PdAgAl4 (space group P4/mmm) | DFT-LDA (remark: doubtful: it includes the strain energy of another functional's geometry) | E_form: -0.18 eV atom⁻¹
Ge2Sc2Te5 (space group Cm) | MACE-MPA-0 (machine-learned potential) | E_form: -0.69 eV atom⁻¹